DFT results

Zr6PtSb2 (space group P-62m)
functional: r2SCAN
calculated VBM–CBM gap: 0.00 eV

ScTi2TaN4 (space group No. 139)
functional: r2SCAN
compression modulus: 290 GPa

Mn2Co8Ir10B (space group No. 166)
functional: r2SCAN
G: 126 GPa
E-modulus: 325 GPa

BaLuGaO2Se2 (space group No. 62)
functional: r²SCAN+rVV10
calculated VBM–CBM gap: 2.86 eV